Simulation summary

the elementary step AlH(CH3)2I(ads) + Cu(ads) → Al(CH3)2I(ads) + CuH(ads) on η2-CuAl(001) (Al/Cu termination, axes b < c < a) was studied in rev-vdW-DF2 (remark: the saddle is only one stage's, and another may be higher; the barrier may be too low, as DFT didn't follow the whole path; DFT didn't follow the whole path), where its breaking Al-H bond distance at the TS equals 2.16 angstrom, its length of the forming H-Cu bond in the transition state equals 1.69 angstrom, its magnitude of the TS imaginary frequency with the slab atoms held fixed equals 74 cm^-1, its Q_ads^TS (Bader, net) equals -0.96 e and its ΔE_ZPE‡ for the forward reaction equals -0.01 eV.